crystal & space group & case & theory & remark & result \\
\hline
CsIF$_2$ & P6$_3$/mmc & - & BLYP & - & hole mass (harmonic mean over directions) 2.300 m_e; shear modulus (Hill average) 2.71 GPa; Young's modulus (Hill average) 7.59 GPa; elastic constant C11 16.92 GPa; elastic constant C12 8.98 GPa \\
C$_{10}$H$_4$F$_2$O$_2$Se & Pnma & - & optPBE-vdW & - & hole mass (harmonic mean over directions) 5.875 m_e \\
RbNa$_2$Li$_3$P$_2$ & R-3m & - & TASK & - & hole mass (harmonic mean over directions) 0.921 m_e \\
Li$_2$YScTe$_4$ & Imma & - & BLYP & - & hole mass (harmonic mean over directions) 0.351 m_e \\
C$_8$O$_4$Se$_2$ & Pnnm & - & r2SCAN+D3(BJ) & - & hole mass (harmonic mean over directions) 1.046 m_e \\
Ca$_2$GeS$_3$ & C2/c & - & PBEsol & - & hole mass (harmonic mean over directions) 0.615 m_e; median energy of the optical transitions 4.549 eV \\
BeOsSi & I4mm & - & r2SCAN & - & hole mass (harmonic mean over directions) 0.298 m_e \\
higher manganese silicide Mn$_4$Si$_7$ & - & - & r2SCAN & - & hole mass (harmonic mean over directions) 1.942 m_e \\
arsenic(III) sulfide & P-1 & under uniaxial strain of +0.5% in the [010] direction & r2SCAN+D3(BJ) & - & hole mass (harmonic mean over directions) 1.352 m_e; energy relative to the unstrained cell 0.054 meV/atom; uniaxial stress, positive in tension 0.134 GPa \\
SrMg$_2$Ta$_2$O$_8$ & R3m & - & r2SCAN & doubtful & hole mass (harmonic mean over directions) 2.430 m_e \\
Sn4TeS7 & P3m1 & +3% biaxial strain in the (0001) plane & rVV10 & doubtful: the gap is so narrow that the bands may be inverted & hole mass (harmonic mean over directions) 0.676 m_e \\
Mg4Sn2S3Te3 & P3m1 & - & r2SCAN & doubtful: the gap is so narrow that the bands may be inverted & hole mass (harmonic mean over directions) 0.507 m_e \\
Zn$_5$SeTe$_4$ & Cm & under uniaxial strain of +3% in the [001] direction & mBJ & - & hole mass (harmonic mean over directions) 0.341 m_e \\
Cd$_4$Be$_3$S$_6$Se & R3m & - & r2SCAN & - & hole mass (harmonic mean over directions) 0.590 m_e \\
Al4InP2Sb3 & Imm2 & +0.75% uniaxial strain along [001] & PBEsol & - & hole mass (harmonic mean over directions) 0.191 m_e; energy relative to the unstrained cell 0.264 meV/atom; uniaxial stress, positive in tension 0.436 GPa \\
ZrSn$_2$S$_4$Se$_2$ & Cm & under uniaxial strain of +2.4% in the [010] direction & rev-vdW-DF2 & doubtful: the gap is so narrow that the bands may be inverted & hole mass (harmonic mean over directions) 0.642 m_e \\